Calculated properties

According to DD-r2SCAN, Nb at the Hf position adjacent to La at the Hf position in baddeleyite-type hafnium dioxide (most favourable atomic arrangement for each defect charge) (remark: its two charges lie on unlike sites or axes; not checked against measurements) has a (0/-) level relative to the valence band maximum of 4.40 eV, a dε(0/-1)/dP, referenced to the VBM of 16 meV/GPa and a pressure coefficient of E_C − ε(0/-1) of -8 meV/GPa.
According to r2SCAN, C on Si's site next to interstitial Cl in diamond cubic Si (space group Fd-3m) (net spin 0 μB at charge +1 and 1 μB at charge 0) (remark: this method missed its lab check) has a (+/0) level relative to the valence band maximum of 0.61 eV and a (+/0) level's depth below the conduction band minimum of 0.16 eV.
At the HISS level, interstitial Ta in zinc-blende GaAs (space group F-43m) (net spin 3 μB at charge +2 and 2 μB at charge +1) (remark: this method missed its lab check) shows a (2+/+) level relative to the valence band maximum of 1.10 eV and a (2+/+) level's depth below the conduction band minimum of 0.62 eV.
According to DD-r2SCAN, a substitutional Pt atom in diamond-cubic germanium (most favourable atomic arrangement for each defect charge) (remark: the spin is unsure) has a (0/-) level relative to the valence band maximum of 0.45 eV, a dε(0/-1)/dP, referenced to the VBM of 9 meV/GPa and a pressure coefficient of E_C − ε(0/-1) of 40 meV/GPa. Measurements on Ge (Fd-3m) find a defect level above the valence band of 0.04 eV (for Pt, acceptor).
At the DD-r2SCAN level, Mg on C's site next to a vacancy of C in C (space group Fd-3m) (net spin 2 μB at charge -2 and 1 μB at charge -3) (remark: an unsure charge correction) shows a (2-/3-) level relative to the valence band maximum of 4.35 eV and a (2-/3-) level's depth below the conduction band minimum of 1.24 eV.
At the r2SCAN level, a vacancy on the C sublattice adjacent to F at the C position in 4H-carborundum (hexagonal and quasi-cubic C sites, net spin 1 μB at charge +2 and 0 μB at charge +1, metastable configuration at charge +2) (remark: it has rearranged away from the named sites; this method missed its lab check) shows a (2+/+) level relative to the valence band maximum of 0.40 eV and a (2+/+) level's depth below the conduction band minimum of 2.20 eV.
According to r2SCAN, Te on As's site next to a vacancy of In in CuAu-I ordered InGaAs2 (space group P-4m2) (an ordered alloy, in its lowest form at each charge) (remark: the spin is unsure; not checked against measurements) has a (0/-) level relative to the valence band maximum of 0.08 eV, a dε(0/-1)/dP, referenced to the VBM of -19 meV/GPa and a pressure coefficient of E_C − ε(0/-1) of 115 meV/GPa.
According to HSE06, a Si-on-Hf antisite defect adjacent to a Si-on-Hf antisite defect in hafnon (hafnium(IV) silicate) (most favourable atomic arrangement for each defect charge) (remark: not checked against measurements) has a (+/0) level relative to the valence band maximum of 1.02 eV, a dε(+1/0)/dP, referenced to the VBM of -128 meV/GPa and a pressure coefficient of E_C − ε(+1/0) of 152 meV/GPa.
According to HSE06, N at the O position adjacent to Cl at the O position in alpha-aluminium oxide (space group R-3c, No. 167) (most favourable atomic arrangement for each defect charge) (remark: not checked against measurements) has a (2+/+) level relative to the valence band maximum of 1.13 eV, a dε(+2/+1)/dP, referenced to the VBM of -5 meV/GPa and a pressure coefficient of E_C − ε(+2/+1) of 57 meV/GPa.
At the HSE06 level, Rh at the Hf position in ordered Hf0.5Zr0.5O2 (space group P-1, No. 2) (chemically ordered alloy) (remark: less sure for a partly filled d or f shell; a charge may not be stable; an unsure finite-size correction; the host's gap may be too narrow) shows a (3-/5-) level relative to the valence band maximum of 5.19 eV and a (3-/5-) level's depth below the conduction band minimum of 0.26 eV.
According to r2SCAN, Fe at the Sn position in cassiterite (tin(IV) oxide) (most favourable atomic arrangement for each defect charge) (remark: not checked against measurements) has a (+/0) level relative to the valence band maximum of 0.47 eV, a dε(+1/0)/dP, referenced to the VBM of 28 meV/GPa and a pressure coefficient of E_C − ε(+1/0) of 26 meV/GPa.
According to HSE06, Ta at the Al position in ordered Ga0.5Al0.5Sb (space group P-4m2, No. 115) (chemically ordered alloy) (remark: spin-orbit coupling matters here, and is left out; less sure for a partly filled d or f shell) has a (+/0) level relative to the valence band maximum of 0.22 eV and a (+/0) level's depth below the conduction band minimum of 0.87 eV.
According to HSE06, Sc at the Ce position in ceria (cerium(IV) oxide) (net spin moment: 1 μB for charge 0, 0 μB for charge -1) (remark: the host itself traps this carrier about as well) has a (0/-) level relative to the valence band maximum of 0.80 eV and a (0/-) level's depth below the conduction band minimum of 2.83 eV.
According to r2SCAN, Si at the B position adjacent to S at the N position in boron nitride (space group F-43m, No. 216) (most favourable atomic arrangement for each defect charge) (remark: the pair may not be bound; not checked against measurements) has a (2+/+) level relative to the valence band maximum of 3.57 eV, a dε(+2/+1)/dP, referenced to the VBM of 1 meV/GPa and a pressure coefficient of E_C − ε(+2/+1) of 3 meV/GPa.
According to HSE06, a H interstitial adjacent to O at the N position in wurtzite gallium mononitride (space group P63mc, No. 186) (spin-polarized, total moment 1 μB at charge state +1 and 0 μB at charge state 0, not the lowest-energy structure but a metastable one at charge state +1) (remark: one charge is never the lowest (negative U); the pair isn't bound at some charges) has a (+/0) level relative to the valence band maximum of 1.14 eV and a (+/0) level's depth below the conduction band minimum of 2.07 eV.
According to r2SCAN with HSE06 band edges, a B interstitial in ordered Ga0.25Al0.75P (space group P-43m, No. 215) (chemically ordered alloy) (remark: a lower state may be missing; an unsure finite-size correction) has a (3+/+) level relative to the valence band maximum of 0.40 eV and a (3+/+) level's depth below the conduction band minimum of 1.91 eV.
At the dielectric-dependent range-separated hybrid r2SCAN level, an adatom of Ti on free-standing puckered monolayer SnSe (remark: the same atoms are lower as another defect; an unsure charge correction; such values missed their lab check) shows a (2+/+) level relative to the valence band maximum of 0.88 eV, a (2+/+) level's depth below the conduction band minimum of 1.31 eV, an ε(+2/+1) vs. vacuum of -4.20 eV, a (-/2-) level relative to the valence band maximum of 1.85 eV, a (-/2-) level's depth below the conduction band minimum of 0.34 eV and an ε(-1/-2) vs. vacuum of -3.23 eV.
According to r2SCAN with HSE06 band edges, Rh on Zn's site in MgZnO2 (space group Pmc21) (an ordered alloy) (remark: less sure for a partly filled d or f shell; the host's gap may be too narrow) has a (+/0) level relative to the valence band maximum of 2.14 eV and a (+/0) level's depth below the conduction band minimum of 1.73 eV.
At the r2SCAN level, a H interstitial adjacent to Mg at the Si position in beta-trisilicon tetranitride (space group P63/m, No. 176) (spin-polarized, total moment 1 μB at charge state 0 and 0 μB at charge state -1, not the lowest-energy structure but a metastable one at charge state -1) (remark: this method missed its lab check) shows a (0/-) level relative to the valence band maximum of 0.40 eV and a (0/-) level's depth below the conduction band minimum of 4.59 eV.
According to G0W0@r2SCAN + r2SCAN relaxation energies, Co at the Nb position in B-niobia (remark: less sure for a partly filled d or f shell; a charge may not be stable; the host's gap is unsure; not converged with the cell's size; not checked against measurements) has a (-/2-) level relative to the valence band maximum of 1.58 eV.
According to DD-r2SCAN, Sc on Al's site next to interstitial H in wurtzite AlN (space group P63mc) (net spin 0 μB at charge +1 and 1 μB at charge 0, in a metastable form at charge +1) (remark: one charge is never the lowest (negative U)) has a (+/0) level relative to the valence band maximum of 4.30 eV and a (+/0) level's depth below the conduction band minimum of 2.35 eV.
At the r2SCAN with HSE06 band edges level, vanadium at the C position in silicon carbodiimide nitride (space group Aea2, No. 41) (remark: less sure for a partly filled d or f shell; an unsure finite-size correction; the carriers may be the host's own; a charge may not be stable; the host's gap may be too narrow; this method missed its lab check) shows a (2-/3-) level relative to the valence band maximum of 5.04 eV and a (2-/3-) level's depth below the conduction band minimum of 0.73 eV.
At the HSE06 level, N on P's site next to a vacancy of Ga in zinc-blende GaP (space group F-43m) (in its lowest form at each charge) (remark: not checked against measurements) shows a (-/2-) level relative to the valence band maximum of 0.77 eV, a dε(-1/-2)/dP, referenced to the VBM of -6 meV/GPa and a pressure coefficient of E_C − ε(-1/-2) of -13 meV/GPa.
According to r2SCAN+rVV10, a pair of chlorine atoms replacing neighboring sulfur atoms on opposite faces of a free-standing 2H-phase WS2 monolayer (remark: such values missed their lab check) has a (2+/+) level relative to the valence band maximum of 0.24 eV, a (2+/+) level's depth below the conduction band minimum of 1.73 eV, an ε(+2/+1) vs. vacuum of -5.71 eV, a (+/0) level relative to the valence band maximum of 0.98 eV, a (+/0) level's depth below the conduction band minimum of 1.00 eV and an ε(+1/0) vs. vacuum of -4.98 eV.